{"compound": "PbGe3Te4", "space_group": "Pm", "method": "HSE06", "mean distance from the Pb site to its 8 nearest neighbours [Å]": 3.461}
{"compound": "cyclohexasulfur (sulfur)", "method": "optPBE-vdW", "median energy of the optical transitions [eV]": 5.340}
{"compound": "AuCaO2", "space_group": "Cmmm", "system": "keeping the SrAuO2 lattice", "method": "GAM", "density of states within about 0.2 eV of the Fermi level [states/eV per atom]": 0.108}
{"compound": "Ni2Pd2Zr3P4", "space_group": "Pm", "method": "PBEsol", "volume [Å³ per atom]": 15}